Computed values

BEEF-vdW predicts that cubic Ga2Ni3MnV2 (space group No. 224) (remark: doubtful: it includes the strain energy of another functional's geometry) has a formation energy referenced to the Fm-3m phases of VMn2Ga and VNi2Ga of -6.511 meV atom⁻¹.
BEEF-vdW gives cubic GaNiMnV (space group No. 216) (remark: doubtful: it includes the strain energy of another functional's geometry) a formation energy referenced to the Fm-3m phases of VMn2Ga and VNi2Ga of 29.24 meV atom⁻¹.